formula, space group, case, method, input bandgap (HSE06+SOC) [eV]
BaGeLi2Se4, No. 121, "temperature: 300, bands: hse06, carriers: holes, doping: 19", r2SCAN's bands fitted to HSE06's (with spin-orbit coupling), 2.26
AsCuLiP3, No. 4, "temperature: 600, bands: hse06, carriers: holes, doping: 19", r2SCAN's bands fitted to HSE06's (with spin-orbit coupling), 1.52
Ba3BiN, No. 166, "temperature: 600, bands: hse06, carriers: holes, doping: 19", r2SCAN's bands fitted to HSE06's (with spin-orbit coupling), 0.94
GeSSeSn, No. 26, "temperature: 900, bands: hse06, carriers: electrons, doping: 19", r2SCAN's bands fitted to HSE06's (with spin-orbit coupling), 1.30
CaPbSe3Sn, No. 156, "temperature: 600, bands: hse06, carriers: electrons, doping: 19", r2SCAN's bands fitted to HSE06's (with spin-orbit coupling), 0.76
SSeSn2, No. 26, "temperature: 900, bands: hse06, carriers: holes, doping: 19", r2SCAN's bands fitted to HSE06's (with spin-orbit coupling), 1.00
Br9Cs3Sb2, No. 164, "temperature: 300, bands: hse06, carriers: holes, doping: 19", r2SCAN's bands fitted to HSE06's (with spin-orbit coupling), 2.24
CuSbTe2, No. 12, -, r2SCAN's bands fitted to HSE06's (with spin-orbit coupling), 0.43
BaHfTe3, No. 62, "temperature: 600, bands: hse06, carriers: electrons, doping: 19", r2SCAN's bands fitted to HSE06's (with spin-orbit coupling), 0.48
ZnSb2, P21/c, "temperature: 300, bands: hse06, carriers: holes, doping: 19", r2SCAN's bands fitted to HSE06's (with spin-orbit coupling), 0.80
LaNb3S6, No. 182, "temperature: 900, bands: hse06, carriers: holes, doping: 19", r2SCAN's bands fitted to HSE06's (with spin-orbit coupling), 1.17
Ge2SeS, Pmc21, -, r2SCAN's bands fitted to HSE06's (with spin-orbit coupling), 1.36
InGaTe2, Cm, -, r2SCAN's bands fitted to HSE06's (with spin-orbit coupling), 1.27
GeO, P212121, -, r2SCAN's bands fitted to HSE06's (with spin-orbit coupling), 1.63
Ag6GeP12Sn9, No. 82, "temperature: 900, bands: hse06, carriers: electrons, doping: 19", r2SCAN's bands fitted to HSE06's (with spin-orbit coupling), 0.80
Ag2GeTe4Zn, No. 82, "temperature: 300, bands: hse06, carriers: electrons, doping: 19", r2SCAN's bands fitted to HSE06's (with spin-orbit coupling), 0.68